Formula	Case	Method	Remark	ΔE_seg for the lowest-energy segregation site, bulk W interstitial reference (negative = attractive) [eV]
B at the Σ11 (113)[1-10] symmetric tilt grain boundary in bcc W	one solute atom per 1.00 nm²	PBEsol	the same calculation in r2SCAN missed its lab check	-4.43